Calculated properties

Formula; System; Method; Remark; Result
hydroxylated hexagonal La2O3(0001), with 10.0 OH per nm²; "Cl atom (in CH3AlCl; bonded to Al, and to La of the surface; accepting 2 H bonds from O) of the adsorbed product of the step O-H* + AlMe2Cl → O-AlMeCl* + CH4, coverage 0.83 per nm²"; r²SCAN on r²SCAN+rVV10 geometries; "one of several forms of this termination; the surface is metastable, as it has a lower form; the product may have lower forms"; Bader charge on Cl in the ground state -0.84 e
bare monoclinic HfO2(-111); "Cl atom (in Cl2P; bonded to P, and to Hf of the surface; one of 2 alike) of reacted PCl3 (split into Cl2P (on Hf and O) and Cl (on Hf)), coverage 0.76 per nm²"; r²SCAN on r²SCAN+rVV10 geometries; other products may be lower; "Bader charge on Cl in the ground state -0.51 e; Bader charge of Cl with the core hole (hole charge included) 0.09 e; Bader electrons gained by the adsorbate upon core-hole creation (overestimates the charge transfer) 0.23; spread of the Cl 2p3/2 initial-state shifts across like atoms (highest minus lowest) 0.14 eV"